First-principles data

Q: What does PBEsol+D3(BJ) give for Cs3BiAs2F18 [P-3] (remark: doubtful: it includes the strain energy of another functional's geometry)?
A: The ΔE_mix vs. R-3 CsAsF6 and R-3 CsBiF6 is 4.227 meV/atom.